Computed values

We ran r2SCAN+rVV10 on BaTe (100) (Fm-3m) with a LaAlO3 (01-12) (R-3c) overlayer and found that its shortest nearest-neighbor distance across the interface is 2.57 Å.

When Fm-3m NdSb(100) on Pm-3m PbTiO3(100) is calculated with r2SCAN+rVV10, the shortest nearest-neighbor distance across the interface is 2.43 Å and the potential step due to the interface dipole is 0.00489 eV.

When Al2O3 (0001) (R-3c) with a PtSe2 (0001) (P-3m1) overlayer is calculated with r2SCAN+rVV10, the shortest nearest-neighbor distance across the interface is 2.75 Å and the potential step due to the interface dipole is -0.418 eV.

When Rb2PtS2 (001) (Immm) with a ZrN (100) (Fm-3m) overlayer is calculated with r2SCAN+rVV10, the shortest nearest-neighbor distance across the interface is 2.81 Å and the potential step due to the interface dipole is 1.81 eV.